First-principles data

monoclinic Ga<sub>2</sub>O<sub>3</sub>, Zr<sub>Ga</sub> center, defect with net charge +1 on a six-coordinate (octahedral) Ga site
functional: r2SCAN
Zr–O distance to the 2 nearest O neighbors: 2.02 Å
stretching force constant between zirconium and each of its 2 nearest oxygen atoms: 11.5 eV/Å²
interatomic distance r(Zr–O) to the 3rd closest O atom: 2.04 Å
k<sub>stretch</sub>(Zr–O) for the 3rd nearest O: 9.9 eV/Å²
distance between Zr and its 4th closest O neighbour: 2.13 Å
k<sub>stretch</sub>(Zr–O) for the 4th nearest O: 5.7 eV/Å²